First-principles data

crystal, symmetry, theory, RPA heat of formation per unit mass [kJ/g]
NiNbAs, Pnma, derived from the RPA on formation and cohesion (on r²SCAN's orbitals), 0.762